hydroxylated ZnO(10-10) surface of wurtzite with 3.0 terminal OH, 3.0 bridging OH and 3.0 H2O molecules per nm², surface Zn atom (bonded to 4 O, and to O of the adsorbate; 1.3 Å below the adsorbate-free surface's top heavy atom) beside reacted hexafluoroacetylacetone (enol) (split into C5HF6O2 (on Zn) and H (on O)), coverage 0.75 × 10¹⁴ cm⁻²; r2SCAN on r2SCAN+rVV10 geometries (remark: other products may be lower); Zn Bader charge (ground state): 1.39 e; Q_Bader of Zn (final state, incl. core-hole charge): 1.99 e
amorphous HfO2 sandwiched between W(110) electrodes with 6.2 additional O atoms/nm², W atom (bonded to 2 O at 2.20 to 2.35 Å, 9 W at 2.66 to 3.27 Å and 1 Al at 2.70 Å; bonded to the added Al; in the electrode's outer plane) at Al on W's site (in the electrode's outer plane) in a stack; DFT-r2SCAN (remark: one small model of the interface; the stack has a lower, rebuilt form); W Bader charge (ground state): 0.04 e
bare Ge(100), with buckled dimers (p(2×2)), W atom (in C5O5W; bonded to 5 C, and to Ge of the surface) of reacted W(CO)6 (split into C5O5W (on Ge) and CO (on Ge)), coverage 0.78 per nm²; r2SCAN on r2SCAN+rVV10 geometries (remark: other products may be lower); W Bader charge (ground state): 1.42 e; Q_Bader of W (final state, incl. core-hole charge): 1.10 e; adsorbate's uptake of Bader electrons in response to core ionisation (overstates the charge transfer): 0.40
HCOOH* → HCOO* + H* on Ru(0001) precovered with 1.3 dmpd nm⁻², 1.59 nm² cell, dmpd: 2,4-dimethylpentadienyl; harmonic transition-state theory on RPBE//rev-vdW-DF2 (remark: any barrier to entering the layer is left out); log10(reaction probability per collision from the gas) at 300 °C, site blocking by the layer ignored: -3.9
(0001) surface of β-Si3N4 with 6.0 NH2 nm⁻² and 6.0 NH nm⁻², etch step (*N)2(*NH)Si(NH2) + HI(g) → (*N)2(*NH)SiI + NH3(g) (HI replacing NH2), 1.50 nm² supercell; RPBE//r2SCAN+rVV10 (remark: not checked against measurements; a proton is already shared or passed in the adsorbed state); ΔE_ads before reaction (negative if bound): -0.78 eV
hexagonal niobium disilicide (#180), freestanding 0.78 nm (10-11) film, 20 atomic layers, symmetric Si termination, as-cut d12 = 0.67 Å to the subsurface Si layer; RPBE on rescaled r2SCAN geometries (remark: partly reconstructed from the ideal cut); N(EF): 0.290 states/(eV atom)
amorphous-phase In2O3, O atom (bonded to 4 In; 3.27 Å from the defect) at an O vacancy (charge +2; the missing O was bonded to 4 In; nearest metals In at 2.1 Å, In at 2.1 Å, In at 2.6 Å, In at 3.0 Å and In at 3.5 Å); LAK on r2SCAN geometries (remark: such values missed their lab check; a learned potential made the glass); oxygen-17 quadrupolar coupling C_Q: 2.19 MHz
hexagonal lanthanum oxide (#164), (Si_{La} + Si_{La}) complex, charge 0, C1 but nearly Cs symmetry, local vibrational mode: the 4th highest of 6; DFT-r2SCAN (remark: its lab check passed, but had no case like this); harmonic frequency shift Δω of the defect with a ³⁰Si–³⁰Si pair relative to ²⁸Si–²⁸Si: -5.1 cm⁻¹
aqueous-phase oxidation of the germanium–silicon bond in GeH(OH)2-SiH3 (a model cluster for SiGe) using H2O2 as the oxidant along with HF, stepwise oxidation by 1 molar preassociated etchant with 3 added explicit waters; r2SCAN-D4/SMD//B3LYP-D4 (remark: this method missed its lab check; B3LYP-D4 and ωB97M-V disagree, so the saddle may be misplaced; ωB97M-V's barriers for Ge and SiGe are far above those from measured etch rates); Δ‡G at 25 °C (greatest increase from the reactants or any preceding local minimum): 45.0 kJ mol⁻¹; log10(k_Eyring/s⁻¹) per bond at 25 °C with 1 mol/L pre-associated etchant: 4.9
trigonal diniobium nitride (#162), vacancy-mediated migration of osmium, substituting for Nb, as a complex with a vacant Nb site; PBEsol on r2SCAN geometries (remark: the same calculation in r2SCAN missed its lab check); Ea for diffusion at constant cv: 2.73 eV
V2AlC (P63/mmc), Mn on C's site; PBEsol on r2SCAN geometries (remark: not checked against measurements); heat of solution of manganese (references: bulk Mn, diamond-phase carbon): 4.89 eV
Ga vacancy (V_Ga) near the Al2O3/Ga-terminated GaAs(001) interface, distance into GaAs from interface 1 of 0.8 Å, interface 1 being the upper (001) face of GaAs with cation termination, against Al2O3, neighbours 2 As + 2 O; DFT-HSE06 (remark: one site in one model); net spin magnetic moment in charge state +1: 0.00 μB; min. O-As distance across vacancy (charge state +1): 1.83 Å
hexagonal tantalum diboride (#191), interstitial oxygen (O_{i}) diffusion, (001) in-plane diffusion, highest-lying saddle configuration, oxygen neighboured by 2 B; DFT-r2SCAN (remark: the real crystal is probably full of vacancies, unlike this ideal one); Bader charge on O: -1.53 e; oxygen atomic volume V from Bader partitioning: 8.0 Å^3
pristine Ir(111), band of the antisymmetric Mo-O stretch of O bonded to Ir and Mo (one mode per cell) at the reacting site before the step MoO2Cl* → MoO2* + Cl* (earlier: MoO2Cl2 dissociates at its bond to Cl), 1.0 nm² surface cell; rev-vdW-DF2 (remark: such values missed their lab check in r2SCAN+rVV10); wave number (harmonic): 762 cm⁻¹
hydroxylated α-Al2O3(0001) with 15.3 bridging OH/nm², reaction O-SiMe3* + [AlMe2(OiPr)]2 → O-Al2Me3(OiPr)2* + SiMe4 (inhibitor's displacement; following O-H* + SiMe3(NMe2) → O-SiMe3* + HNMe2; the grafted Si is bonded to one O of the surface), 1.37 nm² supercell; r2SCAN+rVV10 (remark: not checked against measurements); adsorption energy of the reactant before it reacts (negative values mean binding): -1.01 eV; net reaction energy including product desorption, from separated reactants to separated products: -0.91 eV; reaction energy at the most stable site found, from separated reactants to separated products: -1.40 eV; energy of the adsorbed products relative to the separated reactants, before desorption: -1.41 eV; energy cost of desorbing the gaseous product from the surface: 0.50 eV
aqueous cleavage of the Si-O bond of Si(CH=CH2)(CH3)2-OSiH3 (a cluster model of a silylated oxide or low-k film) by HF2⁻, plus 3 explicit H2O, etchant conc. 1 M, proceeding associatively; ωB97M-V/C-PCM//B3LYP-D4 (remark: this method missed its lab check; the change with temperature is unreliable); common logarithm of the transition-state theory (TST) rate per bond per second in 1 molar etchant at 80 °C: -0.9
parallel bilayer of CdCl2 with its upper layer shifted 1/6 of the cell's long diagonal from AbC CaB stacking, sites lettered from the bottom, anions upper-case, AbC AbC at 1/3; r2SCAN+rVV10 (remark: not checked against measurements); E − E(AbC AbC): 38.00 meV per unit cell; perpendicular distance between facing atomic planes of neighbouring layers: 3.381 Å
diffusion of the Ti vacancy along the Σ11 (113)[1-10] symmetric tilt grain boundary in rock-salt TiN; RPBE (remark: not checked against measurements; not relaxed in its magnetic state); point-defect segregation energy from bulk TiN (negative if exothermic): -0.37 eV
gas-phase protolysis of SiCl2(CH3)(N(CH3)2) by HCl to SiCl3N(CH3)2 + CH4; ωB97X-D3(BJ); r_Si–Cl (new bond in product 1): 2.04 Å; Si–Cl Mayer bond order in the first product (new bond): 1.20; Hirshfeld charge of Si in the first product: 0.38 e; new H–C bond length in the second product: 1.10 Å; Mayer's bond order for the new hydrogen-carbon bond in the second-listed product: 1.00
alpha-cristobalite SiO2 (101) surface carrying 4.9 × 10¹⁴ single silanols/cm², band of the bend of CH bonded to two C and Ru (mixed with the C-C stretch of CH bonded to two C and Ru; the 4th highest in wavenumber of 8 such; 2 modes per cell) at the reacting site after the step Ru(chd)(CO)3 → Ru(chd)(CO)2* + CO (chd = 1,3-cyclohexadiene), 1.6 nm² surface cell; DFT-PBEsol (remark: such values missed their lab check in r2SCAN+rVV10; the product may have lower forms); intensity-weighted mean harmonic frequency: 1070 cm⁻¹
a Ga vacancy near the interface of Al2SiO5 on GaN(0001), 6.1 Å into the GaN from interface 1, the Ga face, (0001), of GaN against Al2SiO5, at a site bonded to 4 N; TASK (remark: one site in one model; the same calculation in HSE06 missed its lab check); trap energy ET − EV for the 0/-1 transition, with respect to the GaN valence band: 0.93 eV; trap energy ET − EV for the -1/-2 transition, with respect to the GaN valence band: 1.34 eV; trap energy ET − EV for the -2/-3 transition, with respect to the GaN valence band: 1.77 eV
strontium-doped ZrO2, monoclinic P21/c polymorph, 6.25% cation-site substitution, 3.12% of O sites vacant as compensation, epitaxial constraint: polar phase (001), biaxial strain -2%, orientation of lowest energy for this phase, 1 SQS, Zr30Sr2O62; HSE06 on r2SCAN+rVV10 geometries (remark: not checked against measurements); relative energy with respect to the ferroelectric Pca2_1 film: -10.7 meV per formula unit
H interstitial near the interfaces of Hf0.5Zr0.5O2 on SiO2 on Si(001), 6.5 Å into the Si from interface 1, the upper (001) face of Si against SiO2, bonded to 2 Si at charge +1, bonded to 1 Si at charge -1, Fermi level at the VBM of Si, against H2 molecules; HISS (remark: one site in one model; its depth differs with its charge; not checked against measurements); E_form(q = -1): 2.80 eV
perovskite SrTiO3 with 1 Ba for Sr and 1 Zr for Ti in 8 formula units, one quasi-random cell, stress-free; DFT-PBEsol (remark: not checked against measurements); relative energy ΔE referenced to 0.875 perovskite SrTiO3 and 0.125 perovskite BaZrO3: 66.1 meV per formula unit
gaseous InHFCl, name: chlorofluorohydridoindium; binary-encounter-Bethe (BEB) theory on G0W0 levels//ωB97X-D3(BJ) (remark: this method missed its lab check); peak value of the total electron ionisation cross-section Q_ion: 8.78 Å²
O vacancy near the interface in HfO2/SiO2/Si(110), 0.5 Å into the amorphous SiO2 from interface 1, the upper (110) face of Si against SiO2, total charge 0, reaction: Si-Si + H2O → Si-OH + H-Si; r2SCAN+rVV10 (remark: one path at one site in one model; not checked against measurements); EIS relative to neutral site + H2O(g): -0.40 eV; final-state energy on the reaction path, measured from the unreacted neutral site and isolated H2O: -1.06 eV
amorphous InGaZnO_x (In/Ga/Zn molar ratio 4/1/1), In atom (with a share of the trapped electrons; neighbours O at 2.11, 2.16, 2.36, 2.38 and 2.50 Å; nearest metal In at 2.90 Å; 2.1 Å from the defect) at an O vacancy (charge 0; the missing O was bonded to 3 In; nearest metals In at 1.7 Å, In at 2.1 Å, In at 2.5 Å, In at 3.1 Å and In at 3.1 Å); DFT-r2SCAN (remark: such values missed their lab check, which had only other elements; a learned potential made the glass; it may ionize in a larger cell); C_Q(¹¹⁵In): 228 MHz; asymmetry parameter of the nuclear quadrupole interaction: 0.62
equilibrium [Ce(C10H12N2O8)(H2O)2]⁻ ⇌ [Ce(C10H12N2O8)(OH)]²⁻ + H2O + H⁺ in aqueous solution, ligand, in any protonation state: ethylenediaminetetraacetate; ωB97M-V/SMD//B3LYP-D4 with no outer waters and a literature proton hydration energy (remark: this method missed its lab check; the method's mean absolute error on like measurements is 4.1 log units); acid ionization constant (pK_a) at 25 °C: 12.1; ΔG°_rxn(25 °C): 69.3 kJ mol⁻¹
interstitial Si near the interface of SiO2 on Si3N4, 2.3 Å into the amorphous Si3N4 from interface 1, bonded to 2 N at charge +2, bonded to 1 N + 3 Si at charge -2, Fermi level at the VBM of amorphous Si3N4, against Si; HISS (remark: one site in one model; includes a wider rearrangement of the stack; not checked against measurements); E_form(q = -1): 6.14 eV
amorphous InGaZnO_x (In/Ga/Zn molar ratio 2/3/1), O atom (neighbours Ga at 1.89 Å (which has 4 O), Ga at 1.92 Å (4 O), Zn at 2.10 Å (4 O); 1.84 Å from the defect) at an O vacancy holding one H (charge +1; as H on metal; the missing O was bonded to 2 Ga and 1 Zn; nearest metals Ga at 1.7 Å, Zn at 2.2 Å, Ga at 2.2 Å, Zn at 2.8 Å and Ga at 3.2 Å); HSE06 on r2SCAN geometries (remark: such values missed their lab check; a learned potential made the glass; includes a lasting rearrangement of the glass); oxygen-17 quadrupolar coupling C_Q: 3.97 MHz; asymmetry parameter of the nuclear quadrupole interaction: 0.34
cubic boron arsenide, (Vac_{B} + As_{B}) complex, most favourable atomic arrangement for each defect charge; DFT-r2SCAN (remark: not checked against measurements); relaxation volume ΔV_rel of the -1 charge state, Fermi energy at the valence band edge: 12.9 Å^3; ΔV_rel (q = -1, EF = EC): 14.1 Å^3; biaxial strain coefficient of the defect formation energy ((001) plane, tensile positive), lowest value over all orientations, charge state -1, Fermi energy at the valence-band edge: -182 meV/%; largest (most positive) strain derivative of the formation energy among defect orientations, (001) biaxial tension, charge state -1, Fermi level at the valence band maximum: -160 meV/%; minimum ∂E_form/∂ε over orientations, uniaxial tension along [110] with lateral relaxation, charge state -1, Fermi level at Ev: -117 meV/%; maximum strain derivative of the defect formation energy over orientations, uniaxial tension along [110], charge state -1, Fermi level at the VBM: -62 meV/%
Al,Ta-codoped polar orthorhombic HfO2 (Pca2₁) with 6.25% Al and 6.25% Ta on the cation sites, (001) film under -2% biaxial strain, one quasirandom Hf28Al2Ta2O64 supercell, lowest of the unconstrained polarization-reversal paths found, 32 f.u. reversed; DFT-r2SCAN (remark: not checked against measurements; the path passes a structure below both polar states); switching barrier Eb: 37.6 meV per formula unit